Simulation summary

r2SCAN meta-GGA predicts that oxygen-site nitrogen in low quartz (silicon(IV) oxide) (defect charge of -1) (remark: such values missed their lab check; the frozen core may make Si's shifts 10 to 20% too large) has an initial-state contribution to the Si 2p XPS binding-energy shift from the pristine crystal, averaged over 2 atoms 1.6 Å from the defect centre of -2.20 eV, a silicon 2p initial-state core-level shift (CLS) in binding energy with respect to the pristine crystal, for the one atom with the lower value among 2 inequivalent types 3.4 Å from the center of the defect of -0.93 eV, an initial-state Si 2p core-level binding energy shift relative to the pristine crystal for an atom 3.4 Å from the defect center (higher value of 2 inequivalent site types at that distance) of -0.74 eV and a Si 2p binding energy shift relative to defect-free bulk in the initial-state approximation (single atom 3.5 Å from the defect centre) of -0.92 eV. DFT (PBEsol) predicts that the perovskite modification of CaTiO$_3$ (monodomain (110) epilayer at 0 K, -2% equibiaxial strain, Pnma, pseudocubic a ≤ b, fixed-strain boundary conditions) (remark: the same calculation in r2SCAN+rVV10 missed its lab check; r2SCAN+rVV10 overestimates undoped CaTiO3's permittivity) has an out-of-plane differential permittivity averaged over fields from −1 to +1 MV/cm of 241, an out-of-plane ΔP at 1 MV/cm of 21.24 μC/cm² and an out-of-plane W$_{st}$ at 1 MV/cm of 6.02 J/cm³. r2SCAN meta-GGA predicts that an O vacancy near the interface of SiO2 on the polar faces of 4H-SiC (0.9 Å into the amorphous SiO2 from interface 1, the Si face, (0001), of 4H-SiC against SiO2, total charge 0, reaction: Si-Si + H2 → Si-H + H-Si) (remark: one path at one site in one model; may include a change elsewhere in the stack; only H's modes are counted; not checked against measurements) has a zero-point vibrational energy (ZPVE) correction to the forward barrier height, with H of -0.027 eV, a forward-barrier shift from zero-point motion with deuterium of -0.019 eV, a ZPVE correction to the reverse reaction barrier with H of -0.099 eV, a ZPVE correction to the reverse reaction barrier with D of -0.070 eV, a ΔZPE of reaction for H of 0.072 eV and a ZPE correction to ΔE$_{rxn}$ with D in place of H of 0.051 eV. LAK on r2SCAN geometries predicts that a Zn atom (bonded to 4 O; 3.89 Å from the defect) at interstitial H (charge +1; as a hydroxyl; nearest metals Zn at 2.4 Å, Ga at 2.5 Å, Ga at 2.6 Å, In at 2.8 Å and In at 3.0 Å) in amorphous InGaZnO4 of low density (4.75 g/cm³) (remark: such values missed their lab check; a learned potential made the glass; includes a lasting rearrangement of the glass) has a ⁶⁷Zn quadrupole coupling constant (C_Q) of -26.6 MHz. r2SCAN+rVV10 gives the etch step CCl4(g) → CCl3 (near the surface, with no covalent bond to it) + Cl (on 1 Al) (CCl4 breaking its C-Cl bond) on bare aluminum (111) facet (cell area 1.10 nm²) a chlorine-carbon distance in the transition-state geometry, for the bond that breaks of 1.95 Å and a ν$_{imag}$ of the transition state (lower bound) of 166 cm⁻¹. r2SCAN+rVV10 gives a 4-monolayer WSe$_2$ film in the AbA/BcB/CaC/AbA configuration (planes listed from the bottom, A/B/C for anions, vertical displacement field given as D/ε0, positive values point upward, coordinates frozen, lower vacuum potential subtracted from upper, not counting the external field's own drop) (remark: not checked against measurements) an electrostatic potential difference at -2 V/nm (above minus below, excluding the applied field's own drop) of -4607.8 mV, an electrostatic potential difference at -1 V/nm (above minus below, excluding the applied field's own drop) of -2363.2 mV, an electrostatic potential difference at -0.4 V/nm (above minus below, excluding the applied field's own drop) of -1031.5 mV, an electrostatic potential difference at 0 V/nm (above minus below, excluding the applied field's own drop) of -143.6 mV, an electrostatic potential difference at 0.4 V/nm (above minus below, excluding the applied field's own drop) of 744.2 mV and an electrostatic potential difference at 1 V/nm (above minus below, excluding the applied field's own drop) of 2075.8 mV. B3LYP-D4/C-PCM gives Si–Si bond rupture in aqueous medium with HF as the etching species (silicon represented by the cluster SiH(SiH$_3$)(OH)–SiH$_3$) (plus 3 explicit H2O, etchant conc. 1 M, proceeding associatively) (remark: this method missed its lab check) a ΔG(lower → upper point) at T = 25 °C using the barrier-determining pair from ωB97M-V of 103.3 kJ/mol. optB88-vdW//rev-vdW-DF2 gives CH$_3$NH(ads) → CH$_2$NH(ads) + H(ads) on Al-terminated θ-phase CuAl$_2$(001) (remark: the same calculation in rev-vdW-DF2 missed its lab check; the barrier may be too low, as DFT didn't follow the whole path) an intrinsic activation energy of the surface step, from the adsorbed reactant of 1.36 eV. rev-vdW-DF2 predicts that CH3NC(CH3)(O)NCH3 adsorbed on Ru(10-11) has a smallest bond length between N of the adsorbate and Ru of the surface of 2.08 Å, a smallest bond length between O of the adsorbate and Ru of the surface of 2.06 Å, a longest C-N bond length in the adsorbate of 1.50 Å, an adsorbate C–C bond length of 1.52 Å and a C-O bond length of the adsorbed species of 1.42 Å. harmonic transition-state theory on rev-vdW-DF2 predicts that the reaction MoH2Cp2* → MoH2(cyclo[CCHCHCHCH])(Cp)* + H* on Mo(110) precovered with 11.4 NH per nm² (A = 1.75 nm²) (remark: this method missed its lab check on clean surfaces' barriers; the layer rearranges into a higher form than its reference, and a lower one may exist; the barrier may be too low, as DFT didn't follow the whole path; may be too fast, as any rise to the separated fragments isn't counted) has a log10 γ (reaction probability per gas-phase collision with the surface, no blocking by the layer, 300 °C) of -10.0. LAK ΔSCF on r2SCAN geometries predicts that an In atom (with a share of the trapped electrons; neighbours O at 2.14, 2.17, 2.20 and 2.32 Å; nearest metal In at 3.04 Å; 5.16 Å from the defect) at interstitial H (charge -1; as a hydroxyl; nearest metals In at 2.4 Å, Ga at 2.5 Å, In at 2.5 Å, In at 2.7 Å and Ga at 3.0 Å) in a-In-Ga-O (cation ratio In:Ga = 1:1) (remark: not checked against measurements; a learned potential made the glass; metals trap two of the electrons, and in HSE06 such forms are almost never as stable as charge +1; includes a lasting rearrangement of the glass; without the cell's charged background, about 0.2 eV higher per unit of positive charge) has an E$_B$(In 3d) − ⟨E$_B$(In 3d, defect-free film)⟩ of -0.59 eV. r2SCAN with semicore states predicts that an O atom (bonded to 2 In and 1 Ga at 1.95 to 2.13 Å) in a-InGaZnO (In:Ga:Zn = 2:2:1) (pristine, quenched model 8) (remark: such values missed their lab check; a learned potential made the glass) has a C_Q(¹⁷O) of 3.08 MHz. transition-state theory on HSE06-D3(BJ)//r2SCAN+rVV10 predicts that aniline adsorbed on amorphous Si$_2$N$_2$O with surface coverages of 1.7 nm⁻² for NH$_2$, 3.4 nm⁻² for OH and 3.4 nm⁻² for NH (1.18 nm² slab cell, gas phase at 10 Pa) (remark: not checked against measurements; one patch of a glass that a learned potential made; the slab has a lower form) has a lg θ$_{eq}$ for molecular adsorption at 250 °C, with no reactions considered of -5.2. r2SCAN meta-GGA predicts that an O atom (bonded to 2 In and 2 Ga at 1.95 to 2.24 Å) in a-In-Ga-O (cation ratio In:Ga = 1:5) (pristine, quenched model 2) (remark: such values missed their lab check; a learned potential made the glass) has a C_Q(¹⁷O) of 2.95 MHz and an EFG asymmetry parameter η of 0.39. one-shot HSE06 on r2SCAN+rVV10 orbitals and geometries predicts that a vacuum-separated ZrO$_2$ (111) slab containing 5 cation planes and constructed from the nonpolar orthorhombic structure (space group Pbcn) (indexed with a = 5.0 Å, b = 5.6 Å, c = 5.2 Å, 2 × (O → 2 F) per 48 Å² surface cell on each side) (remark: not checked against measurements; the Pbcn crystal isn't quite a minimum) has a γ$_{surf}$ (mean of both faces, relative to the crystal and free HF and H2O at 0 K) of -0.3 J m⁻², an energy measured from bulk monoclinic (P21/c) and reservoirs of free HF and H$_2$O at 0 K of 12.6 meV per cation, a ΔE$_{rxn}$ per O exchanged for 2 F (clean-slab reference, HF consumed, H$_2$O formed, negative if favored) of -2.314 eV and a change in ionization potential relative to the bare film (from the bulk VBM, averaged over both surfaces) of 1.45 eV. LC-ωPBE-D3(BJ)/SMD//B3LYP-D4 with no outer waters gives the reaction of [MoO$_2$(HPO$_4$)(OH)(H$_2$O)$_2$]⁻ with H$_3$PO$_4$ in water to give [MoO$_2$(H$_2$PO$_4$)$_2$(OH)(H$_2$O)]⁻ and H$_2$O (ligand, in any protonation state: phosphate) (remark: not checked against measurements, and ωB97M-V/SMD's mean absolute error on binding constants is 8.1 log units) a log K value for the reaction at 25 °C of 6.5. HISS gives a Si vacancy defect near the (001) Si/Si$_3$N$_4$ interface (in Si, 2.5 Å from interface 2, site coordinated by 4 Si, E$_F$ at the Si VBM, chemical potential referenced to Si) (remark: one site in one model; includes a wider rearrangement of the stack; not converged with the cell's size; not checked against measurements) a formation energy, charge state -1 of 2.94 eV. r2SCAN meta-GGA predicts that an extra Mo atom in phosphosilicate glass with one P to eight Si (charge q = 0, average of all cells) (remark: not checked against measurements; the glass is a bond-switching model; a lower path may be missing; an electronic state is unsure; a saddle is unconfirmed) has an effective migration barrier over 10 Å, measured from the lowest site of 3.92 eV. rev-vdW-DF2 gives Ti(C2H4)Cl3 adsorbed on Al-terminated γ-TiAl(110) (remark: this method missed its lab check) a ΔE$_{form}$ (ref. Ti(s), CH$_4$(g), HCl(g), H$_2$(g)) of -3.93 eV. PBE0-D3(BJ)/SMD//B3LYP-D4 with 12 explicit outer waters gives the reaction [Cu(H$_2$O)$_4$]⁺ + C$_2$H$_4$N$_4$ ⇌ [Cu(C$_2$H$_4$N$_4$)(H$_2$O)$_2$]⁺ + 2 H$_2$O in water (ligand, in any protonation state: 3-amino-1,2,4-triazole) (remark: the same calculation in ωB97M-V/SMD missed its lab check; the method's mean absolute error on like measurements is 2.2 log units; a structure keeps a stray imaginary mode) a decadic logarithm of the complexation constant at 25 °C of 5.3. r2SCAN + Boltzmann transport with a constant mean free path gives LuNi$_4$B in P6/mmm (r2SCAN-relaxed structure) (remark: this method missed its lab check; a component's sign depends on the scattering that is assumed; the bands' parts of the mean Hall coefficient nearly cancel, so unequal scattering could change even its sign; so anisotropic that a polycrystal's value can lie far from the mean) an ordinary low-field Hall coefficient R$_H$ for B ∥ a at 295 K (negative for electrons) of -0.370 ×10⁻¹⁰ m³/C, a low-field ordinary R$_H$ (295 K, H ∥ c) of 1.25 ×10⁻¹⁰ m³/C and an orientation-averaged normal Hall coefficient at 295 K (low field, negative for n-type conduction) of 0.170 ×10⁻¹⁰ m³/C. ωB97M-V//ωB97X-D3(BJ) predicts that gaseous InCl(NEt2) (name: chloro(diethylamido)indium) has an In 5s contribution to the orbital from which the electron is removed in vertical ionisation of 45 %, a Cl 3p contribution to the orbital from which the electron is removed in vertical ionisation of 25 %, an In 5p contribution to the orbital from which the electron is removed in vertical ionisation of 14 %, a N 2p contribution to the orbital from which the electron is removed in vertical ionisation of 8 % and an RMS radius of the orbital vacated by vertical ionization of 2.2 Å. scalar-relativistic MP2 gives an isolated pair of neutral Fe and Ge atoms (lowest electronic state found, head-on collision, by centre-of-mass energy) (remark: not checked against measurements) an apsis of the collision at 1 eV of 1.806 Å, an apsis of the collision at 100 eV of 0.994 Å and an apsis of the collision at 300 eV of 0.772 Å. r2SCAN+rVV10 predicts that adsorbed AsH$_3$ on clean CoSi$_2$(111) with a Si–Co–Si triple layer as the outermost layer (intact molecule, surface coverage 0.91 nm^-2) has a shortest As_ads–Co_surf bond distance of 2.29 Å and a maximum change in As–H bond length upon adsorption of -0.006 Å. rev-vdW-DF2 gives XeF$_2$ adsorbate on the unpassivated Ta-terminated θ-TaN(0001) surface (coverage 1.12 per nm², reacted: split into Xe (on Ta) and 2 × F (on Ta), 2 Xe-F bonds opened) (remark: the same calculation in r2SCAN+rVV10 missed its lab check; the surface is metastable, as it has a lower form) a reactive adsorption energy from the gas (negative if exothermic) of -8.41 eV. r2SCAN+rVV10 gives Al$_{0.75}$Sc$_{0.25}$N in the sodium chloride structure with Zn occupying 6.25% of the cation positions and 2.08% of the N positions left vacant to balance the charge (stress-free, Al$_{33}$Sc$_{12}$Zn$_3$N$_{47}$ SQS supercell, one configuration) (remark: not checked against measurements) a lattice parameter a of 4.188 Å. vdW-DF2 predicts that SiMeCl3 adsorbed on bare RuAl(110) (coverage 1.00 per nm², reacted: split into SiCH3 (on Al and Ru) and 3 × Cl (on Al and Ru), 3 Si-Cl bonds opened) (remark: the same calculation in r2SCAN+rVV10 missed its lab check; other products may be lower) has a reactive adsorption energy from the gas (negative if exothermic) of -1.95 eV. HSE06 + one-dimensional multiphonon theory predicts that an yttrium substitutional in elemental silicon (M$_{tot}$ = 0 μ_B at q = +1, M$_{tot}$ = 1 μ_B at q = 0) (remark: such values missed their lab check badly, and real capture can be far faster) has a hole capture cross-section σ$_p$ at 300 K via direct multiphonon emission, defect charge q = 0 before capture of 3.8e-15 cm², a hole capture cross-section σ$_p$ at 150 K via direct multiphonon emission, defect charge q = 0 before capture of 7.3e-15 cm², a hole capture cross-section σ$_p$ at 450 K via direct multiphonon emission, defect charge q = 0 before capture of 2.6e-15 cm², a nonradiative hole capture coefficient at 300 K, direct multiphonon emission, for a centre initially in charge state 0 of 6e-08 cm³/s and an apparent activation energy E$_σ$ for hole capture at charge 0, from the cross-section near 300 K of -0.02 eV. r2SCAN meta-GGA predicts that a Zn atom (bonded to 4 O; 2.77 Å from the defect) at an O vacancy holding two H (charge 0; as two H on metals; the missing O was bonded to 3 In and 1 Zn; nearest metals Zn at 1.9 Å, In at 2.1 Å, In at 2.2 Å, In at 2.7 Å and Zn at 3.2 Å) in a-In-Zn-O (cation ratio In:Zn = 1:1) (remark: such values missed their lab check; a learned potential made the glass) has a ⁶⁷Zn quadrupole coupling constant (C_Q) of -18.1 MHz and an EFG asymmetry parameter η of 0.57. HSE06 on r2SCAN geometries gives F-43m InAs containing 6.6×10²⁰ cm⁻³ of Si_As defects (3.7% of As sites) (neutral dopants in a periodic supercell, lattice constants fixed at the undoped r2SCAN+rVV10 values, without SOC) (remark: not checked against measurements) an E$_{VBM}$ − E$_F$ of 0.216 eV and an E$_C$ − E$_F$ of 0.571 eV. scalar-relativistic r2SCAN gives the cobalt–cesium neutral-atom pair in isolation (lowest-lying state found, unrestricted orbitals) an expectation value of the total spin-squared operator S² at r = 0.7 Å of 0.00, an expectation value of the total spin-squared operator S² at r = 0.8 Å of 0.00, an expectation value of the total spin-squared operator S² at r = 0.9 Å of 0.00, an expectation value of the total spin-squared operator S² at r = 1 Å of 0.00, an expectation value of the total spin-squared operator S² at r = 1.1 Å of 0.00 and an expectation value of the total spin-squared operator S² at r = 1.2 Å of 0.00. r2SCAN meta-GGA predicts that substitutional Si_(1−x)C_x (Fd-3m, x = 3.12%, [C] = 1.5×10²¹ cm⁻³) (neutral dopants in a periodic supercell, undoped r2SCAN lattice parameters, without SOC) (remark: the same calculation in HSE06 missed its lab check) has a theoretical doped-minus-undoped band gap difference using the host-like band edges of 0.013 eV.